First-principles data

r2SCAN's bands fitted to HSE06's (with spin-orbit coupling) run on orthorhombic rubidium telluride Rb2Te3 (space group Pnma) finished: SOC-included HSE06 gap of the input bands = 1.37 eV